Computed values

compound, symmetry, case, method, result, lab value
BaZn2Si, R3m, -, HSE06, elastic stiffness constant C13 19.27 GPa; elastic stiffness constant C33 66.28 GPa; elastic stiffness constant C44 30.46 GPa; Poisson's ratio (Hill) 0.222; longitudinal sound speed in the polycrystalline material 3.933 km/s; polycrystalline shear wave velocity 2.350 km/s, -
BeNi2Si, P4/mmm, -, PBEsol, elastic stiffness constant C13 176.0 GPa; elastic stiffness constant C33 287.7 GPa; elastic stiffness constant C44 128.2 GPa; Poisson's ratio (Hill) 0.355, -
BaBi2O4, R-3m, -, r2SCAN+D3(BJ), elastic stiffness constant C13 29.02 GPa; elastic stiffness constant C33 60.73 GPa; elastic stiffness constant C44 2.31 GPa; Poisson's ratio (Hill) 0.448, -
CsIrS2, P63/mmc, -, HISS, elastic stiffness constant C13 42.17 GPa; elastic stiffness constant C33 109.0 GPa; elastic stiffness constant C44 36.95 GPa; Poisson's ratio (Hill) 0.256; longitudinal sound speed in the polycrystalline material 4.439 km/s; polycrystalline shear wave velocity 2.541 km/s, -
ZnSe, R3m, -, optB88-vdW, elastic stiffness constant C13 42.62 GPa; elastic stiffness constant C33 118.6 GPa; elastic stiffness constant C44 24.30 GPa; Poisson's ratio (Hill) 0.327; longitudinal sound speed in the polycrystalline material 4.412 km/s; polycrystalline shear wave velocity 2.236 km/s, "ZnSe (F-43m): longitudinal speed of sound = 4.58 km/s, transverse speed of sound = 2.46 km/s; ZnSe (sphalerite, F-43m): Poisson's ratio = 0.28 (CVD material)"
Na2CdSTe, P3m1, -, BEEF-vdW, elastic stiffness constant C13 14.72 GPa; elastic stiffness constant C33 34.45 GPa; elastic stiffness constant C44 13.67 GPa; Poisson's ratio (Hill) 0.289; longitudinal sound speed in the polycrystalline material 3.352 km/s; polycrystalline shear wave velocity 1.827 km/s, -
D022 ZrAl3, I4/mmm, -, PBEsol, elastic stiffness constant C13 48.10 GPa; elastic stiffness constant C33 210.1 GPa; elastic stiffness constant C44 93.58 GPa; Poisson's ratio (Hill) 0.182; longitudinal sound speed in the polycrystalline material 7.366 km/s; polycrystalline shear wave velocity 4.591 km/s, -
VMo3S7Se, P3m1, -, r2SCAN+D3(BJ), elastic stiffness constant C13 10.41 GPa; elastic stiffness constant C33 52.26 GPa; elastic stiffness constant C44 15.30 GPa; largest local spin magnetic moment μ_spin 0.955 Bohr magnetons; Poisson's ratio (Hill) 0.225, -
PdCu2Ag, P4/mmm, -, HSE06, elastic stiffness constant C13 122.0 GPa; elastic stiffness constant C33 128.8 GPa; elastic stiffness constant C44 77.50 GPa; Poisson's ratio (Hill) 0.368; longitudinal sound speed in the polycrystalline material 4.182 km/s; polycrystalline shear wave velocity 1.908 km/s, -
ZnSiS, P3m1, -, rev-vdW-DF2, elastic stiffness constant C13 45.84 GPa; elastic stiffness constant C33 133.9 GPa; elastic stiffness constant C44 19.88 GPa; Poisson's ratio (Hill) 0.338, -
Co2FePd, P4/nmm, -, LDA, elastic stiffness constant C13 215.9 GPa; elastic stiffness constant C33 285.3 GPa; elastic stiffness constant C44 136.3 GPa; largest local spin magnetic moment μ_spin 2.584 Bohr magnetons; orbital magnetic moment of the most magnetic element 0.058 Bohr magnetons; Poisson's ratio (Hill) 0.337, -
Fe2Sn, P-3m1, -, HSE06, elastic stiffness constant C13 48.44 GPa; elastic stiffness constant C33 177.0 GPa; elastic stiffness constant C44 27.46 GPa; largest local spin magnetic moment μ_spin 3.051 Bohr magnetons; Poisson's ratio (Hill) 0.335; longitudinal sound speed in the polycrystalline material 4.282 km/s, -
Al2SiSe, R-3m, -, HSE06, elastic stiffness constant C13 52.13 GPa; elastic stiffness constant C33 163.7 GPa; elastic stiffness constant C44 45.38 GPa; Poisson's ratio (Hill) 0.309; longitudinal sound speed in the polycrystalline material 6.045 km/s; polycrystalline shear wave velocity 3.177 km/s, -
Bi2S2Se, R-3m, -, rev-vdW-DF2, elastic stiffness constant C13 20.61 GPa; elastic stiffness constant C33 36.59 GPa; elastic stiffness constant C44 21.41 GPa; Poisson's ratio (Hill) 0.246, -
Ti2Ir2Co2MgGa, P-4m2, -, PBEsol, elastic stiffness constant C13 180.2 GPa; elastic stiffness constant C33 243.2 GPa; elastic stiffness constant C44 110.0 GPa; largest local spin magnetic moment μ_spin 0.596 Bohr magnetons; Poisson's ratio (Hill) 0.350; longitudinal sound speed in the polycrystalline material 5.212 km/s, -
CoNi2Cu2Al5, P4mm, -, HSE06, elastic stiffness constant C13 109.7 GPa; elastic stiffness constant C33 196.4 GPa; elastic stiffness constant C44 118.9 GPa; largest local spin magnetic moment μ_spin 1.234 Bohr magnetons; Poisson's ratio (Hill) 0.258; longitudinal sound speed in the polycrystalline material 6.557 km/s, -
Li2MgCdAs2, P-4m2, -, PBEsol, elastic stiffness constant C13 29.26 GPa; elastic stiffness constant C33 92.68 GPa; elastic stiffness constant C44 36.49 GPa; Poisson's ratio (Hill) 0.221; longitudinal sound speed in the polycrystalline material 4.811 km/s; polycrystalline shear wave velocity 2.878 km/s, -
Gd4BiSbN4, P4/mmm, -, PBEsol, elastic stiffness constant C13 39.16 GPa; elastic stiffness constant C33 39.17 GPa; elastic stiffness constant C44 14.58 GPa; largest local spin magnetic moment μ_spin 6.715 Bohr magnetons; Poisson's ratio (Hill) 0.321; longitudinal sound speed in the polycrystalline material 2.913 km/s, -
CuAlSe2, P42/m, -, PBEsol, elastic stiffness constant C13 3.36 GPa; elastic stiffness constant C33 50.62 GPa; elastic stiffness constant C44 2.54 GPa; Poisson's ratio (Hill) 0.301; longitudinal sound speed in the polycrystalline material 2.309 km/s; polycrystalline shear wave velocity 1.233 km/s, -
LiAg2PS4, I-42m, -, PBEsol, elastic stiffness constant C13 47.54 GPa; elastic stiffness constant C33 70.80 GPa; elastic stiffness constant C44 21.66 GPa; Poisson's ratio (Hill) 0.372; longitudinal sound speed in the polycrystalline material 4.271 km/s; polycrystalline shear wave velocity 1.931 km/s, -
HgSbAs, P3m1, -, r2SCAN, elastic stiffness constant C13 11.66 GPa; elastic stiffness constant C33 8.36 GPa; elastic stiffness constant C44 9.57 GPa; Poisson's ratio (Hill) 0.221; longitudinal sound speed in the polycrystalline material 1.903 km/s; polycrystalline shear wave velocity 1.139 km/s, -
LaCoSiP, P4/nmm, in the LaIrSiP lattice, HSE06, elastic stiffness constant C13 23.35 GPa; elastic stiffness constant C33 23.23 GPa; elastic stiffness constant C44 26.51 GPa; largest local spin magnetic moment μ_spin 0.908 Bohr magnetons; Poisson's ratio (Hill) 0.169; longitudinal sound speed in the polycrystalline material 4.089 km/s, -
AgScSiSe4, I-4, -, r2SCAN, elastic stiffness constant C13 24.51 GPa; elastic stiffness constant C33 38.37 GPa; elastic stiffness constant C44 13.11 GPa; Poisson's ratio (Hill) 0.333; longitudinal sound speed in the polycrystalline material 3.239 km/s; polycrystalline shear wave velocity 1.620 km/s, -
AuPb, P63/mmc, in the AuSn lattice, optB88-vdW, elastic stiffness constant C13 76.40 GPa; elastic stiffness constant C33 130.6 GPa; elastic stiffness constant C44 34.00 GPa; Poisson's ratio (Hill) 0.411, -
Be3Zn3SeTe5, P3m1, -, PBEsol, elastic stiffness constant C13 28.39 GPa; elastic stiffness constant C33 126.0 GPa; elastic stiffness constant C44 24.75 GPa; Poisson's ratio (Hill) 0.271; longitudinal sound speed in the polycrystalline material 4.250 km/s; polycrystalline shear wave velocity 2.383 km/s, -
SrBi2S4, R-3m, -, LDA, elastic stiffness constant C13 40.35 GPa; elastic stiffness constant C33 70.46 GPa; elastic stiffness constant C44 44.28 GPa; Poisson's ratio (Hill) 0.265, -
Ca2AuO2I, R-3m, -, PBEsol, elastic stiffness constant C13 32.35 GPa; elastic stiffness constant C33 106.2 GPa; elastic stiffness constant C44 16.33 GPa; Poisson's ratio (Hill) 0.325; longitudinal sound speed in the polycrystalline material 3.929 km/s; polycrystalline shear wave velocity 2.000 km/s, -
Cs2YScTe4, P-3m1, -, PBEsol, elastic stiffness constant C13 20.14 GPa; elastic stiffness constant C33 59.87 GPa; elastic stiffness constant C44 20.75 GPa; Poisson's ratio (Hill) 0.260; longitudinal sound speed in the polycrystalline material 3.213 km/s; polycrystalline shear wave velocity 1.831 km/s, -
Au3Pd, I4/mmm, -, r2SCAN, elastic stiffness constant C13 157.5 GPa; elastic stiffness constant C33 181.8 GPa; elastic stiffness constant C44 52.46 GPa; Poisson's ratio (Hill) 0.422; longitudinal sound speed in the polycrystalline material 3.378 km/s; polycrystalline shear wave velocity 1.242 km/s, -
Mg2AsBiO6, R3, in the Mg2ScBiO6 lattice, PBEsol, elastic stiffness constant C13 82.47 GPa; elastic stiffness constant C33 200.1 GPa; elastic stiffness constant C44 62.70 GPa; Poisson's ratio (Hill) 0.291; longitudinal sound speed in the polycrystalline material 5.982 km/s; polycrystalline shear wave velocity 3.247 km/s, -
CsHI2, I4/mcm, -, LDA, elastic stiffness constant C13 10.14 GPa; elastic stiffness constant C33 13.81 GPa; elastic stiffness constant C44 3.99 GPa; Poisson's ratio (Hill) 0.339; longitudinal sound speed in the polycrystalline material 2.113 km/s; polycrystalline shear wave velocity 1.042 km/s, -
SrAgAs, P-6m2, -, PBEsol, elastic stiffness constant C13 19.65 GPa; elastic stiffness constant C33 83.13 GPa; elastic stiffness constant C44 22.23 GPa; Poisson's ratio (Hill) 0.269; longitudinal sound speed in the polycrystalline material 3.996 km/s; polycrystalline shear wave velocity 2.245 km/s, -